Computed values

Within ωB97M-V//r²SCAN+rVV10, the reaction O-H* + HfCl4 → O-HfCl3* + HCl at a full inhibitor layer of butanethiol (bound by BuSH + OH* → C4H9S* + H2O; 3.8 per nm²), less one molecule per cell, on (-111) facet of monoclinic HfO₂ bearing 2.3 terminal and 2.3 bridging hydroxyl (OH) groups per square nanometer (in-plane cell area 1.31 nm²) (remark: not checked against measurements) is found to have a reaction energy from the separated reactants to the adsorbed products of -1.44 eV and a ΔE_rxn (separated reactants → separated products) of -1.10 eV.

Within transition-state theory on r²SCAN+rVV10, the reaction [C2H3O2]* + CoCp(CO)2 → [C2H3O2]Co(C5H5)(CO)* + CO (CoCp(CO)2 = dicarbonyl(cyclopentadienyl)cobalt) at a full inhibitor layer of acetic acid (bound by AcOH + OH* → C2H3O2* + H2O; 3.4 per nm²) on amorphous SiO₂ with 4.1 OH/nm² (surface cell area 1.45 nm², p = 10 Pa) (remark: not checked against measurements; an unconfirmed saddle; one patch of a glass that a learned potential made; the slab has a lower form; with estimated vibrations) is found to have a log10 of net reaction events per site per second at 150 °C, disregarding competing reactions of -17.1, a log10 of net reaction events per site per second at 250 °C, disregarding competing reactions of -13.5 and a log10 of net reaction events per site per second at 350 °C, disregarding competing reactions of -11.2.

Within transition-state theory on rev-vdW-DF2//r²SCAN+rVV10, H2 adsorbed on TiN(111), with a full layer of O in the places of the next N, and H on one O in three, carrying the product of O-H* + Mo(MeCp)(CO)2(NO) → O-Mo(CO)2(NO)* + MeCpH (0.93 nm² cell) (remark: not checked against measurements) is found to have an Arrhenius desorption activation energy of the intact molecule at 250 °C of 0.02 eV, a log10 of the molecular desorption rate constant in s⁻¹ at 150 °C of 12.7, a log10 of the molecular desorption rate constant in s⁻¹ at 250 °C of 12.8, a log10 of the molecular desorption rate constant in s⁻¹ at 350 °C of 12.8 and a log10 of the molecular desorption rate constant in s⁻¹ at 450 °C of 12.8.

Within optB88-vdW//r²SCAN+rVV10, the reaction [C6H13F3NSi]* + Hf(NMe2)4 → NMe2* + [C6H13F3NSi]Hf(NMe2)3* (Hf(NMe2)4 = tetrakis(dimethylamido)hafnium) at a full inhibitor layer of (dimethylamino)dimethyl(3,3,3-trifluoropropyl)silane (bound by SiMe2(C2H4CF3)(NMe2) → SiC6H13NF3* + CH3*; 1.3 per nm²) on bare W(110) (1.48 nm² cell) (remark: not checked against measurements; an unconfirmed saddle; the reference layer relaxed to a lower form) is found to have a transition-state level, with the zero of energy at the separated reactants of 1.32 eV and an energy barrier with respect to the adsorbed state of 2.70 eV.